Calculated properties

- Al-terminated L12 Al3Sc(100) with one adsorbed O atom per cell, slab supercell with a 134 Å² surface area per side: DFT (r2SCAN) mean Al-O bond length between added atoms and the substrate 1.88 Å